DFT results

Calculations on AgNO₂ in C2 with r²SCAN+rVV10 yield an elastic stiffness C44 of 5.4 GPa, an elastic stiffness C55 of 7.6 GPa, an elastic stiffness C66 of 11.3 GPa, an elastic stiffness C15 of 6.5 GPa, an elastic stiffness C25 of 16.0 GPa and an elastic stiffness C35 of -0.5 GPa.